Calculations on the gas-phase ion-pair formation e⁻ + Co(EtCp)(OH) → Co(OH)⁺ + EtCp⁻ + e⁻ with r2SCAN-D4//ωB97X-D3(BJ) (remark: not checked against measurements) yield a 0 K thermochemical threshold energy of 9.92 eV.